formula	space group	method	result
InCo<sub>4</sub>Ti	F-43m	r2SCAN	states at the Fermi level per eV per atom of its element (Ti 3d) 1.19; states at the Fermi level per eV per atom of its element (Co 3d) 1.38; states at the Fermi level per eV per atom of its element (In 5s) 0.029; states at the Fermi level per eV per atom of its element (In 5p) 0.70
Ga<sub>2</sub>Ag<sub>6</sub>Sr	P4/mmm	r2SCAN	states at the Fermi level per eV per atom of its element (Sr 4d) 0.49; states at the Fermi level per eV per atom of its element (Ag 4d) 0.053; states at the Fermi level per eV per atom of its element (Ga 4s) 0.050; states at the Fermi level per eV per atom of its element (Ga 4p) 0.70
scandium (Sc)	P6<sub>3</sub>/mmc	r2SCAN	states at the Fermi level per eV per atom of its element (Sc 3d) 0.92
Ag<sub>2</sub>TiMg	Fm-3m	r2SCAN	states at the Fermi level per eV per atom of its element (Ti 3d) 1.54; states at the Fermi level per eV per atom of its element (Ag 4d) 0.063
Pt<sub>6</sub>Co<sub>7</sub>	R-3m	r2SCAN	states at the Fermi level per eV per atom of its element (Co 3d) 0.90; states at the Fermi level per eV per atom of its element (Pt 5d) 0.38
Cr<sub>4</sub>NiCuSe<sub>8</sub>	F-43m	r2SCAN	states at the Fermi level per eV per atom of its element (Cu 3d) 0.16; states at the Fermi level per eV per atom of its element (Ni 3d) 2.09; states at the Fermi level per eV per atom of its element (Cr 3d) 0.20; states at the Fermi level per eV per atom of its element (Se 4p) 0.22
Ti<sub>5</sub>HfC<sub>3</sub>	C2/m	r2SCAN	states at the Fermi level per eV per atom of its element (Hf 5d) 0.56; states at the Fermi level per eV per atom of its element (Ti 3d) 0.86; states at the Fermi level per eV per atom of its element (C 2p) 0.057
Fe₂TmSi₂	I4/mmm	r2SCAN	states at the Fermi level per eV per atom of its element (Tm 5d) 0.33; states at the Fermi level per eV per atom of its element (Fe 3d) 0.34; states at the Fermi level per eV per atom of its element (Si 3p) 0.14
mercury(II) selenide (HgSe)	P4<sub>2</sub>/mnm	r2SCAN+rVV10	states at the Fermi level per eV per atom of its element (Hg 5d) 0.001; states at the Fermi level per eV per atom of its element (Se 4p) 0.009
AgCaO<sub>2</sub>	Cmme	r2SCAN	states at the Fermi level per eV per atom of its element (Ag 4d) 0.27; states at the Fermi level per eV per atom of its element (Ca 3d) 0.008; states at the Fermi level per eV per atom of its element (O 2p) 0.20
V3Cr3Sn2	R32	r2SCAN	states at the Fermi level per eV per atom of its element (V 3d) 0.48; states at the Fermi level per eV per atom of its element (Cr 3d) 0.24; states at the Fermi level per eV per atom of its element (Sn 5s) 0.016; states at the Fermi level per eV per atom of its element (Sn 5p) 0.11
NiScBC	P4/nmm	r2SCAN	states at the Fermi level per eV per atom of its element (Sc 3d) 0.21; states at the Fermi level per eV per atom of its element (Ni 3d) 0.17; states at the Fermi level per eV per atom of its element (B 2p) 0.11; states at the Fermi level per eV per atom of its element (C 2p) 0.13
Zn<sub>6</sub>NbHf	P4/mmm	r2SCAN	states at the Fermi level per eV per atom of its element (Hf 5d) 1.43; states at the Fermi level per eV per atom of its element (Nb 4d) 1.20; states at the Fermi level per eV per atom of its element (Zn 3d) 0.015
In<sub>6</sub>Co<sub>4</sub>Mg	I-42m	r2SCAN	states at the Fermi level per eV per atom of its element (Co 3d) 0.41; states at the Fermi level per eV per atom of its element (In 5s) 0.021; states at the Fermi level per eV per atom of its element (In 5p) 0.11
Re<sub>2</sub>Sc<sub>3</sub>Si<sub>4</sub>	C2/c	r2SCAN	states at the Fermi level per eV per atom of its element (Sc 3d) 0.49; states at the Fermi level per eV per atom of its element (Re 5d) 0.75; states at the Fermi level per eV per atom of its element (Si 3p) 0.14
AuAg<sub>2</sub>Y<sub>3</sub>	P-3m1	r2SCAN	states at the Fermi level per eV per atom of its element (Y 4d) 0.77; states at the Fermi level per eV per atom of its element (Ag 4d) 0.052; states at the Fermi level per eV per atom of its element (Au 5d) 0.092
ZnRu<sub>2</sub>Zr	P4/mmm	r2SCAN	states at the Fermi level per eV per atom of its element (Zr 4d) 0.40; states at the Fermi level per eV per atom of its element (Ru 4d) 1.25; states at the Fermi level per eV per atom of its element (Zn 3d) 0.055
Zr2Zn3Al	Fmmm	r2SCAN	states at the Fermi level per eV per atom of its element (Zr 4d) 1.00; states at the Fermi level per eV per atom of its element (Zn 3d) 0.016; states at the Fermi level per eV per atom of its element (Al 3p) 0.15
La5Ge3F	I4/mcm	r2SCAN	states at the Fermi level per eV per atom of its element (La 5d) 1.02; states at the Fermi level per eV per atom of its element (La 4f) 0.096; states at the Fermi level per eV per atom of its element (Ge 4s) 0.013; states at the Fermi level per eV per atom of its element (Ge 4p) 0.14; states at the Fermi level per eV per atom of its element (F 2p) 0.050
omega-phase zirconium	-	r2SCAN	states at the Fermi level per eV per atom of its element (Zr 4d) 0.76
AlV<sub>4</sub>C<sub>2</sub>As	P-6m2	r2SCAN	states at the Fermi level per eV per atom of its element (V 3d) 0.86; states at the Fermi level per eV per atom of its element (Al 3p) 0.12; states at the Fermi level per eV per atom of its element (C 2p) 0.064; states at the Fermi level per eV per atom of its element (As 4s) 0.057; states at the Fermi level per eV per atom of its element (As 4p) 0.089
Ba2Pd6CuSi	C2/m	r2SCAN	states at the Fermi level per eV per atom of its element (Ba 5d) 0.22; states at the Fermi level per eV per atom of its element (Pd 4d) 0.16; states at the Fermi level per eV per atom of its element (Cu 3d) 0.095; states at the Fermi level per eV per atom of its element (Si 3p) 0.60
IrNb	Pmma	r2SCAN	states at the Fermi level per eV per atom of its element (Nb 4d) 0.93; states at the Fermi level per eV per atom of its element (Ir 5d) 0.42
Ru<sub>4</sub>YLaP<sub>4</sub>	P4/mmm	r2SCAN	states at the Fermi level per eV per atom of its element (La 5d) 0.39; states at the Fermi level per eV per atom of its element (La 4f) 0.14; states at the Fermi level per eV per atom of its element (Y 4d) 0.46; states at the Fermi level per eV per atom of its element (Ru 4d) 0.38; states at the Fermi level per eV per atom of its element (P 3p) 0.16